Simulation summary

We ran DFT (PBE) on a (10-10) slab of Pd-Au compound PdAu (space group R-3m, rhombohedral) (film thickness 6.5 Å) (remark: doubtful: it includes the strain energy of another functional's geometry) and found that its surface energy σ is 1.19 J m⁻².